According to r²SCAN, AcCuOTe (P4/nmm) (+1% biaxial strain in the (001) plane) has an a-axis lattice constant of 4.334 angstrom, a lattice parameter c of 9.369 angstrom, a crystal density of 8.195 g/cm^3, a mean nearest-neighbor separation of 2.579 angstrom, a shortest Te nearest-neighbour distance of 2.664 angstrom and a maximum first-shell Te–neighbour separation r_max of 2.664 angstrom.